Calculated properties

Mg<sub>2</sub>CdTe<sub>3</sub> (Cc, monoclinic) was studied in DFT (PBEsol), where its volume equals 34 Å³ per atom. Within r2SCAN meta-GGA, HfPdGe (P31m) is found to have a lattice constant a of 6.760 Å and a lattice constant c of 3.832 Å. NiPbF<sub>6</sub> (R-3, rhombohedral) was studied in HSE06 hybrid DFT, where its computed band gap equals 3.3 eV. Ga<sub>3</sub>Al<sub>2</sub>BAs<sub>6</sub> (Cm, monoclinic) was studied in HSE06 hybrid DFT, where its energy of formation equals -0.4 eV per atom. Zn<sub>5</sub>CdS<sub>5</sub>Se (P2, monoclinic) was studied in r²SCAN+D3(BJ)-ATM, where its mean electron mass equals 0.18 electron masses. Within HSE06 hybrid DFT, a Nb dopant on a Cd site in wurtz-stannite Cu<sub>2</sub>CdSiSe<sub>4</sub> (site fraction 1/4) is found to have a substitution energy of 2.0 eV. Within HSEsol, TlInF3 (C2/m) is found to have a computed smallest direct gap of 3.595 eV. Within r2SCAN meta-GGA, a neutral Sc vacancy in YScHf2P4 (P2/m) (32-atom cell, from the pure elements) is found to have a defect formation energy of 3.6 eV. A neutral Zr-site vacancy (site 1 of 2) in Zr<sub>2</sub>TaWC<sub>4</sub> (P2/m, monoclinic) (supercell of 32 atoms) was studied in HSE06 hybrid DFT, where its density of states within about 0.4 eV of the Fermi level equals 0.215 states/eV per atom. Within HSE06 hybrid DFT, TaNbO<sub>5</sub> (Cm, monoclinic) is found to have a bulk modulus of 70 GPa. Within DFT (PBEsol), Pb<sub>2</sub>Cd<sub>2</sub>Sn<sub>4</sub>Te<sub>3</sub>S<sub>5</sub> (Cm, monoclinic) is found to have a density of 6.424 g/cm³, a mean distance to the nearest neighbour of 2.735 Å, a lattice constant a of 14.76 Å, a lattice constant b of 8.272 Å, a lattice constant c of 8.275 Å and a β of the conventional cell of 122.0 °. Within DFT (PBEsol), an In<sub>3</sub>Ga<sub>2</sub>AsSb<sub>4</sub>(100) slab (Imm2, orthorhombic) (film thickness 6.7 Å) is found to have a computed band gap of 0.0 eV. Within DFT (PBEsol), a TaSn<sub>2</sub>(11-20) slab (P6<sub>2</sub>22, hexagonal) (film thickness 6.2 Å) is found to have a work function of 4.2 eV. A (11-20)-oriented film of Ti<sub>6</sub>GaN (with a thickness of about 12 Å, orientation given in the ordered crystal's own axes) was studied in HSE06 hybrid DFT, where its density of states within about 0.2 eV of the Fermi level equals 0.639 states/eV per atom. Within SevenNet-l3i5 (machine-learned potential), CePd2Si2 (I4/mmm, no. 139) is found to have a volume of 18 Å³ per atom. a La<sub>2</sub>Ni<sub>2</sub>Zn(100) slab (Immm, orthorhombic) (film thickness 6.5 Å) was studied in r2SCAN meta-GGA, where its work function equals 2.7 eV.